Simulation summary

compound  space group  case  theory  remark  result
InAl5N5Sb  P3m1  ε_biax = -2% in the (0001) plane  DFT (r2SCAN)  doubtful  strain energy 12.16 meV atom⁻¹
IrPtGeSi  P21/m  -3% [010] uniaxial strain  MACE-MPA-0 (machine-learned potential)  -  strain energy 5.793 meV atom⁻¹; stress along the uniaxial loading direction (positive for tension) -3.963 GPa
Ge2Si3C3Sn2  R3m  ε_biax = +1% in the (0001) plane  PET-OMat-S (machine-learned potential)  -  strain energy 2.264 meV atom⁻¹; average in-plane stress (σxx + σyy)/2 (tensile > 0) 2.075 GPa
Fe2Co3Ga  P4/mmm  +3% (100) biaxial strain, out-of-plane dimension fixed  PET-OMat-S (machine-learned potential)  -  strain energy 23.56 meV atom⁻¹; average in-plane stress (σxx + σyy)/2 (tensile > 0) 10.15 GPa
TiO2  P3121  -0.8% [1-100] uniaxial strain  Buckingham (force field)  -  strain energy 0.127 meV atom⁻¹; stress along the uniaxial loading direction (positive for tension) -0.231 GPa
Al6Ga2P7N  Cm  +1.5% shear strain between [001] and [010]  GFN1-xTB (tight binding)  -  strain energy 0.447 meV atom⁻¹; σ_shear 0.467 GPa
ordered HfS0.4Se1.6  P-3m1  ε_biax = -1.5% in the (0001) plane  PBE+D3(BJ)  -  strain energy 5.262 meV atom⁻¹; average in-plane stress (σxx + σyy)/2 (tensile > 0) -2.367 GPa
NaLiTaVO6  R3  ε_biax = +2.4% in the (11-20) plane  PET-OMAD-S+D3(BJ) (machine-learned potential)  -  strain energy 8.136 meV atom⁻¹; average in-plane stress (σxx + σyy)/2 (tensile > 0) 5.035 GPa
GeSe  -  sheet, +0.75% uniaxial strain along a shortest lattice vector  PET-OMat-S (machine-learned potential)  -  strain energy 0.221 meV atom⁻¹; uniaxial stress (tension positive) 0.182 N/m
SiO2  Pna21  +0.8% [001] uniaxial strain  BKS (force field)  doubtful: it relaxed to a cell whose proportions differ from the given one's by over 8%  strain energy 0.523 meV atom⁻¹; stress along the uniaxial loading direction (positive for tension) 1.401 GPa
AgInAsCl  I212121  ε_biax = +2% in the (001) plane  optB88-vdW  -  strain energy 2.391 meV atom⁻¹; average in-plane stress (σxx + σyy)/2 (tensile > 0) 0.682 GPa
wurtzite GaN  P63mc  +1.5% biaxial strain in the (0001) plane  Tersoff (force field)  -  strain energy 6.602 meV atom⁻¹; average in-plane stress (σxx + σyy)/2 (tensile > 0) 6.091 GPa
Co2Pd  Immm  +3% biaxial strain in the (001) plane  SevenNet-0 (machine-learned potential)  doubtful: it relaxed to a cell whose proportions differ from the given one's by over 8%  strain energy 16.57 meV atom⁻¹; average in-plane stress (σxx + σyy)/2 (tensile > 0) 6.775 GPa
Pb2Bi2Se5  P-3m1  -2% biaxial strain in the (0001) plane  GFN1-xTB (tight binding)  -  strain energy 5.443 meV atom⁻¹; average in-plane stress (σxx + σyy)/2 (tensile > 0) -1.681 GPa
ordered ZnS0.8Te0.2  I-4m2  ε_biax = +0.5% in the (001) plane  PET-OMAD-S (machine-learned potential)  -  strain energy 0.273 meV atom⁻¹; average in-plane stress (σxx + σyy)/2 (tensile > 0) 0.418 GPa
wurtzite ZnS  -  +0.5% [0001] uniaxial strain  PET-OMAD-S (machine-learned potential)  -  strain energy 0.184 meV atom⁻¹; stress along the uniaxial loading direction (positive for tension) 0.622 GPa